Relaxed structures from a DFT study of S on N's site at the perfect basal screw dislocation in GaN (P63mc)

They can include metastable forms and reference structures, such as a clean host or a free molecule. Learned potentials proposed many of the starting structures, and made any amorphous part.

The defect in the perfect supercell (Ga288N287S), relaxed in r2SCAN:
576
Lattice="16.5425 -15.5511 0 16.5425 15.5511 0 0 0 12.7345" pbc="T T T"
N 20.225 -10.99 0
Ga 12.858 -10.359 -0.001
Ga 18.381 -10.363 0.001
N 12.866 -8.411 0
N 18.38 -8.414 0.001
N 23.893 -8.416 0
Ga 9.192 -7.78 0
Ga 14.704 -7.772 0.001
Ga 20.219 -7.772 -0.001
N 9.194 -5.827 0
N 14.706 -5.822 0.001
N 20.217 -5.822 0
N 25.73 -5.827 0
Ga 7.357 -5.191 0
Ga 12.868 -5.185 0
Ga 18.38 -5.182 0
Ga 23.892 -5.186 0
N 7.355 -3.236 0.001
N 12.868 -3.233 0
N 18.38 -3.231 0
N 23.891 -3.234 0
Ga 9.196 -2.597 0
Ga 14.706 -2.594 0
Ga 20.217 -2.594 0
Ga 25.726 -2.597 -0.001
N 9.197 -0.644 0.001
N 14.706 -0.642 0.001
N 20.217 -0.642 0
Ga 7.365 -0.004 0.001
Ga 12.87 -0.004 0.001
Ga 18.38 -0.004 0.001
Ga 23.887 -0.005 0
N 7.354 1.949 0
N 12.867 1.948 0
N 18.38 1.949 0
N 23.893 1.948 0
Ga 9.195 2.588 0
Ga 14.705 2.585 0
Ga 20.218 2.585 0
Ga 25.728 2.589 -0.001
N 9.19 4.541 0
N 14.703 4.539 0.001
N 20.22 4.539 0
N 25.734 4.541 0
Ga 7.355 5.184 0
Ga 12.863 5.173 0
Ga 18.381 5.173 0
Ga 23.895 5.177 0
N 12.86 7.126 -0.001
N 18.383 7.131 -0.001
N 23.897 7.131 0
Ga 9.189 7.771 0
Ga 20.229 7.751 -0.001
N 15.591 -13.557 1.592
Ga 17.46 -12.969 1.592
N 11.947 -11.007 1.592
N 17.461 -11.019 1.592
Ga 15.623 -10.363 1.592
Ga 21.146 -10.352 1.592
N 10.11 -8.417 1.592
N 15.625 -8.414 1.592
N 21.139 -8.407 1.592
Ga 11.946 -7.773 1.592
Ga 17.462 -7.771 1.592
Ga 22.978 -7.773 1.592
N 6.437 -5.829 1.592
N 11.949 -5.823 1.592
N 17.462 -5.822 1.592
N 22.975 -5.823 1.592
Ga 10.112 -5.187 1.592
Ga 15.624 -5.183 1.592
Ga 21.136 -5.184 1.592
Ga 26.646 -5.19 1.592
N 4.594 -3.236 1.592
N 10.112 -3.235 1.592
N 15.624 -3.231 1.592
N 21.135 -3.233 1.592
N 26.645 -3.236 1.592
Ga 6.44 -2.598 1.592
Ga 11.951 -2.595 1.592
Ga 17.462 -2.593 1.592
Ga 22.972 -2.596 1.592
Ga 28.479 -2.6 1.592
S 0.916 -0.67 1.591
N 6.438 -0.642 1.592
N 11.951 -0.643 1.592
N 17.462 -0.641 1.592
N 22.972 -0.643 1.592
N 28.476 -0.643 1.592
Ga 4.61 0.006 1.592
Ga 10.117 -0.005 1.592
Ga 15.625 -0.004 1.592
Ga 21.134 -0.004 1.592
Ga 26.633 -0.004 1.592
Ga 31.878 0.096 1.592
N 10.11 1.948 1.592
N 15.624 1.949 1.592
N 21.137 1.949 1.592
N 26.647 1.949 1.592
N 4.595 1.957 1.592
Ga 6.444 2.592 1.592
Ga 11.949 2.585 1.592
Ga 17.461 2.585 1.592
Ga 22.974 2.585 1.592
Ga 28.48 2.594 1.592
N 6.435 4.544 1.592
N 11.945 4.538 1.592
N 17.461 4.54 1.592
N 22.979 4.538 1.592
Ga 10.109 5.178 1.592
Ga 15.622 5.173 1.592
Ga 21.141 5.17 1.592
Ga 26.649 5.182 1.592
N 10.106 7.131 1.592
N 15.621 7.131 1.592
N 21.144 7.122 1.592
Ga 11.944 7.766 1.592
Ga 17.461 7.757 1.592
Ga 22.98 7.767 1.592
N 11.943 9.72 1.592
N 17.461 9.727 1.592
Ga 15.586 10.298 1.592
Ga 21.144 10.353 1.592
N 15.584 12.257 1.592
Ga 17.462 12.611 1.592
N 18.398 -13.556 3.21
Ga 14.684 -12.928 3.204
N 14.701 -10.99 3.189
N 20.225 -10.99 3.184
Ga 12.858 -10.359 3.185
Ga 18.381 -10.363 3.184
N 12.866 -8.411 3.184
N 18.38 -8.414 3.183
N 23.893 -8.416 3.184
Ga 9.192 -7.78 3.184
Ga 14.704 -7.773 3.183
Ga 20.219 -7.772 3.185
N 9.194 -5.827 3.184
N 14.705 -5.822 3.184
N 20.217 -5.822 3.184
N 25.73 -5.827 3.184
Ga 7.357 -5.191 3.184
Ga 12.868 -5.185 3.184
Ga 18.38 -5.182 3.184
Ga 23.892 -5.186 3.184
N 7.355 -3.236 3.183
N 12.868 -3.233 3.184
N 18.38 -3.231 3.184
N 23.891 -3.234 3.184
N 29.399 -3.239 3.186
Ga 3.688 -2.61 3.191
Ga 9.196 -2.597 3.184
Ga 14.706 -2.594 3.184
Ga 20.217 -2.594 3.184
Ga 25.726 -2.597 3.185
N 3.727 -0.646 3.213
N 9.197 -0.644 3.183
N 14.706 -0.642 3.184
N 20.217 -0.642 3.184
N 25.725 -0.644 3.186
N 31.192 -0.646 3.211
Ga 7.365 -0.004 3.184
Ga 12.87 -0.004 3.184
Ga 18.38 -0.004 3.184
Ga 23.887 -0.005 3.185
Ga 29.349 -0.001 3.209
N 7.354 1.949 3.184
N 12.867 1.948 3.184
N 18.38 1.949 3.184
N 23.893 1.948 3.184
N 29.4 1.952 3.187
Ga 3.706 2.624 3.188
Ga 9.195 2.588 3.184
Ga 14.705 2.585 3.184
Ga 20.218 2.585 3.184
Ga 25.728 2.589 3.185
N 9.19 4.541 3.184
N 14.703 4.539 3.184
N 20.22 4.539 3.185
N 25.734 4.541 3.184
Ga 7.355 5.184 3.185
Ga 12.863 5.173 3.184
Ga 18.381 5.173 3.185
Ga 23.895 5.177 3.184
N 12.86 7.126 3.185
N 18.383 7.131 3.185
N 23.897 7.131 3.184
Ga 9.189 7.771 3.184
Ga 14.697 7.751 3.191
Ga 20.229 7.751 3.185
N 14.692 9.705 3.197
N 20.237 9.704 3.187
Ga 18.4 10.297 3.214
Ga 12.854 10.355 3.187
N 18.402 12.256 3.216
Ga 14.69 12.941 3.188
Ga 1.982 0.098 3.423
N 15.624 -13.595 4.773
Ga 17.452 -12.926 4.798
N 11.946 -11.007 4.777
N 17.459 -10.989 4.781
Ga 15.619 -10.352 4.782
Ga 21.144 -10.358 4.781
N 10.111 -8.418 4.776
N 15.623 -8.407 4.777
N 21.138 -8.411 4.777
Ga 11.947 -7.775 4.777
Ga 17.462 -7.771 4.776
Ga 22.977 -7.775 4.776
N 6.44 -5.83 4.777
N 11.95 -5.824 4.776
N 17.462 -5.822 4.775
N 22.974 -5.824 4.776
Ga 10.112 -5.188 4.776
Ga 15.624 -5.184 4.776
Ga 21.136 -5.184 4.776
Ga 26.645 -5.191 4.777
N 4.604 -3.24 4.78
N 10.112 -3.235 4.775
N 15.624 -3.232 4.775
N 21.135 -3.233 4.776
N 26.645 -3.238 4.777
Ga 6.446 -2.603 4.779
Ga 11.951 -2.595 4.775
Ga 17.461 -2.593 4.775
Ga 22.972 -2.595 4.776
Ga 28.478 -2.603 4.78
N 0.919 -0.647 4.824
N 6.464 -0.648 4.784
N 11.952 -0.643 4.775
N 17.462 -0.641 4.775
N 22.972 -0.643 4.777
N 28.464 -0.648 4.793
Ga 4.65 -0.001 4.806
Ga 10.117 -0.005 4.775
Ga 15.625 -0.004 4.775
Ga 21.134 -0.005 4.776
Ga 26.63 -0.004 4.783
Ga 32.159 0.006 4.782
N 10.111 1.948 4.776
N 15.623 1.949 4.775
N 21.137 1.948 4.776
N 26.646 1.949 4.777
N 4.604 1.952 4.779
Ga 6.446 2.594 4.779
Ga 11.95 2.586 4.776
Ga 17.462 2.584 4.776
Ga 22.974 2.586 4.776
Ga 28.479 2.594 4.781
N 6.435 4.545 4.777
N 11.946 4.539 4.777
N 17.462 4.539 4.776
N 22.978 4.538 4.776
Ga 10.11 5.179 4.776
Ga 15.622 5.169 4.778
Ga 21.14 5.172 4.778
Ga 26.649 5.182 4.777
N 10.106 7.132 4.776
N 15.621 7.122 4.779
N 21.143 7.125 4.779
Ga 11.943 7.767 4.777
Ga 17.458 7.75 4.783
Ga 22.98 7.767 4.777
N 11.941 9.722 4.779
N 17.455 9.704 4.79
Ga 15.621 10.352 4.778
Ga 21.148 10.354 4.781
N 15.625 12.316 4.772
Ga 17.464 12.94 4.784
N 18.383 -13.598 6.371
Ga 14.698 -12.958 6.371
N 14.704 -11.007 6.369
N 20.219 -11.005 6.367
Ga 12.864 -10.367 6.369
Ga 18.384 -10.356 6.372
N 12.868 -8.416 6.367
N 18.381 -8.409 6.368
N 23.893 -8.417 6.368
Ga 9.193 -7.78 6.368
Ga 14.703 -7.771 6.369
Ga 20.22 -7.771 6.369
N 9.195 -5.828 6.368
N 14.706 -5.821 6.368
N 20.218 -5.821 6.368
N 25.729 -5.827 6.369
Ga 7.359 -5.192 6.369
Ga 12.868 -5.184 6.368
Ga 18.38 -5.182 6.367
Ga 23.891 -5.187 6.368
N 7.36 -3.239 6.37
N 12.868 -3.233 6.367
N 18.379 -3.232 6.367
N 23.89 -3.235 6.368
N 29.408 -3.237 6.367
Ga 3.683 -2.602 6.37
Ga 9.199 -2.598 6.369
Ga 14.706 -2.594 6.367
Ga 20.216 -2.594 6.367
Ga 25.726 -2.598 6.369
N 3.684 -0.643 6.372
N 9.205 -0.645 6.37
N 14.707 -0.642 6.367
N 20.216 -0.642 6.367
N 25.722 -0.645 6.373
N 31.242 -0.643 6.366
Ga 1.846 0 6.409
Ga 7.375 -0.003 6.375
Ga 12.871 -0.005 6.367
Ga 18.379 -0.005 6.367
Ga 23.885 -0.005 6.37
Ga 29.4 -0.004 6.371
N 7.358 1.949 6.369
N 12.867 1.948 6.367
N 18.38 1.948 6.367
N 23.892 1.948 6.368
N 29.407 1.949 6.367
Ga 3.682 2.596 6.37
Ga 9.197 2.589 6.368
Ga 14.705 2.584 6.368
Ga 20.218 2.584 6.368
Ga 25.727 2.589 6.369
N 9.191 4.541 6.368
N 14.703 4.537 6.369
N 20.22 4.537 6.369
N 25.733 4.541 6.368
Ga 7.355 5.183 6.369
Ga 12.866 5.177 6.368
Ga 18.382 5.171 6.369
Ga 23.895 5.178 6.368
N 12.864 7.131 6.368
N 18.384 7.125 6.371
N 23.898 7.131 6.368
Ga 9.189 7.771 6.368
Ga 14.702 7.766 6.369
Ga 20.221 7.763 6.369
N 14.702 9.722 6.368
N 20.221 9.719 6.368
Ga 12.862 10.359 6.369
Ga 18.384 10.352 6.373
N 18.385 12.309 6.37
Ga 14.7 12.952 6.368
N 15.625 -13.601 7.959
Ga 17.46 -12.951 7.959
N 11.947 -11.01 7.959
N 17.462 -11.003 7.959
Ga 15.622 -10.363 7.959
Ga 21.141 -10.365 7.959
N 10.112 -8.419 7.959
N 15.624 -8.413 7.959
N 21.137 -8.415 7.959
Ga 11.948 -7.777 7.959
Ga 17.461 -7.77 7.959
Ga 22.975 -7.776 7.959
N 6.437 -5.83 7.959
N 11.951 -5.825 7.959
N 17.461 -5.82 7.959
N 22.973 -5.825 7.959
Ga 10.114 -5.189 7.959
Ga 15.624 -5.182 7.959
Ga 21.136 -5.183 7.959
Ga 26.648 -5.19 7.959
N 4.602 -3.238 7.959
N 10.115 -3.236 7.959
N 15.624 -3.231 7.959
N 21.134 -3.232 7.959
N 26.649 -3.236 7.959
Ga 6.442 -2.6 7.959
Ga 11.953 -2.595 7.959
Ga 17.461 -2.593 7.959
Ga 22.971 -2.596 7.959
Ga 28.485 -2.599 7.959
N 0.909 -0.653 7.96
N 6.445 -0.645 7.959
N 11.956 -0.643 7.959
N 17.462 -0.642 7.959
N 22.969 -0.643 7.959
N 28.485 -0.645 7.959
Ga 4.613 -0.003 7.959
Ga 10.123 -0.004 7.959
Ga 15.624 -0.005 7.959
Ga 21.132 -0.005 7.959
Ga 26.644 -0.005 7.959
Ga 32.157 -0.003 7.959
N 10.114 1.949 7.959
N 15.623 1.947 7.959
N 21.136 1.948 7.959
N 26.65 1.948 7.959
N 4.6 1.95 7.959
Ga 6.441 2.592 7.959
Ga 11.951 2.587 7.959
Ga 17.461 2.584 7.959
Ga 22.972 2.587 7.959
Ga 28.485 2.59 7.959
N 6.434 4.543 7.959
N 11.947 4.54 7.959
N 17.46 4.537 7.959
N 22.976 4.539 7.959
Ga 10.111 5.18 7.959
Ga 15.623 5.175 7.959
Ga 21.139 5.175 7.959
Ga 26.651 5.18 7.959
N 10.108 7.133 7.959
N 15.623 7.13 7.959
N 21.141 7.129 7.959
Ga 11.945 7.769 7.959
Ga 17.461 7.763 7.959
Ga 22.979 7.767 7.959
N 11.945 9.723 7.959
N 17.46 9.719 7.959
Ga 15.621 10.357 7.959
Ga 21.143 10.357 7.959
N 15.622 12.314 7.959
Ga 17.46 12.943 7.959
N 18.383 -13.598 9.547
Ga 14.698 -12.958 9.547
Ga 18.384 -10.356 9.547
Ga 14.703 -7.771 9.55
Ga 20.22 -7.771 9.55
Ga 7.359 -5.192 9.549
N 7.36 -3.239 9.549
Ga 3.683 -2.602 9.548
Ga 9.199 -2.598 9.55
Ga 25.726 -2.598 9.549
N 3.684 -0.643 9.547
N 9.205 -0.645 9.549
N 25.722 -0.645 9.546
Ga 1.846 0 9.509
Ga 7.375 -0.003 9.544
Ga 23.885 -0.005 9.549
Ga 29.4 -0.004 9.547
N 7.358 1.949 9.549
Ga 3.683 2.596 9.548
Ga 25.727 2.589 9.549
N 14.703 4.537 9.55
Ga 7.355 5.183 9.55
Ga 18.382 5.171 9.549
N 18.384 7.125 9.548
Ga 14.702 7.766 9.55
Ga 18.384 10.352 9.546
N 18.386 12.309 9.548
N 14.704 -11.007 9.55
N 20.219 -11.005 9.551
Ga 12.864 -10.366 9.55
N 12.868 -8.416 9.551
N 18.381 -8.409 9.55
N 23.893 -8.417 9.551
Ga 9.193 -7.78 9.55
N 9.195 -5.828 9.551
N 14.706 -5.821 9.551
N 20.218 -5.821 9.551
N 25.729 -5.827 9.55
Ga 12.868 -5.184 9.551
Ga 18.38 -5.183 9.551
Ga 23.891 -5.187 9.55
N 12.868 -3.233 9.552
N 18.379 -3.232 9.551
N 23.89 -3.235 9.55
N 29.408 -3.237 9.551
Ga 14.706 -2.594 9.552
Ga 20.216 -2.594 9.551
N 14.707 -0.642 9.552
N 20.216 -0.642 9.552
N 31.242 -0.643 9.553
Ga 12.871 -0.005 9.552
Ga 18.379 -0.005 9.551
N 12.867 1.948 9.551
N 18.38 1.948 9.551
N 23.892 1.948 9.55
N 29.407 1.949 9.551
Ga 9.197 2.589 9.55
Ga 14.705 2.584 9.551
Ga 20.218 2.584 9.551
N 9.191 4.541 9.551
N 20.22 4.537 9.55
N 25.733 4.541 9.551
Ga 12.866 5.177 9.551
Ga 23.895 5.178 9.551
N 12.864 7.131 9.551
N 23.898 7.131 9.55
Ga 9.189 7.771 9.55
Ga 20.221 7.763 9.55
N 14.702 9.722 9.55
N 20.221 9.719 9.551
Ga 12.862 10.359 9.55
Ga 14.7 12.952 9.55
N 15.624 -13.595 11.145
Ga 17.452 -12.927 11.12
N 11.946 -11.007 11.142
N 17.459 -10.989 11.138
Ga 15.619 -10.352 11.137
Ga 21.144 -10.358 11.138
N 10.111 -8.417 11.143
N 15.623 -8.407 11.142
N 21.138 -8.41 11.141
Ga 11.947 -7.775 11.142
Ga 17.462 -7.771 11.143
Ga 22.977 -7.775 11.143
N 6.44 -5.83 11.142
N 11.95 -5.824 11.143
N 17.462 -5.822 11.143
N 22.974 -5.824 11.143
Ga 10.112 -5.188 11.143
Ga 15.624 -5.184 11.143
Ga 21.136 -5.184 11.143
Ga 26.645 -5.191 11.142
N 4.604 -3.24 11.138
N 10.112 -3.235 11.143
N 15.624 -3.232 11.143
N 21.135 -3.232 11.143
N 26.645 -3.238 11.142
Ga 6.446 -2.603 11.139
Ga 11.951 -2.595 11.143
Ga 17.461 -2.593 11.143
Ga 22.972 -2.595 11.142
Ga 28.478 -2.603 11.138
N 0.92 -0.647 11.094
N 6.464 -0.648 11.134
N 11.952 -0.643 11.143
N 17.462 -0.641 11.143
N 22.972 -0.643 11.142
N 28.464 -0.648 11.126
Ga 4.65 -0.001 11.112
Ga 10.117 -0.005 11.143
Ga 15.625 -0.004 11.143
Ga 21.134 -0.005 11.143
Ga 26.63 -0.004 11.135
Ga 32.158 0.006 11.137
N 10.111 1.948 11.143
N 15.623 1.949 11.143
N 21.137 1.948 11.143
N 26.646 1.949 11.141
N 4.604 1.952 11.139
Ga 6.446 2.595 11.139
Ga 11.95 2.586 11.143
Ga 17.462 2.585 11.143
Ga 22.974 2.586 11.143
Ga 28.479 2.594 11.137
N 6.435 4.545 11.142
N 11.946 4.539 11.142
N 17.462 4.539 11.143
N 22.978 4.539 11.143
Ga 10.11 5.179 11.143
Ga 15.622 5.169 11.141
Ga 21.14 5.172 11.141
Ga 26.649 5.182 11.142
N 10.106 7.132 11.142
N 15.621 7.122 11.139
N 21.143 7.125 11.139
Ga 11.943 7.767 11.141
Ga 17.458 7.75 11.135
Ga 22.98 7.767 11.142
N 11.941 9.722 11.14
N 17.455 9.704 11.129
Ga 15.621 10.352 11.141
Ga 21.148 10.354 11.138
N 15.625 12.316 11.146
Ga 17.464 12.939 11.134
Ga 1.981 0.097 12.494
N 18.398 -13.556 12.708
Ga 14.684 -12.928 12.715
N 14.701 -10.99 12.73
N 29.399 -3.24 12.733
Ga 3.689 -2.61 12.727
N 3.727 -0.646 12.706
N 25.725 -0.644 12.733
N 31.192 -0.646 12.708
Ga 29.349 -0.001 12.71
N 29.4 1.952 12.731
Ga 3.706 2.623 12.73
Ga 14.697 7.751 12.728
N 14.692 9.705 12.722
N 20.237 9.705 12.732
Ga 18.4 10.297 12.705
Ga 12.854 10.355 12.732
N 18.402 12.256 12.702
Ga 14.69 12.941 12.731
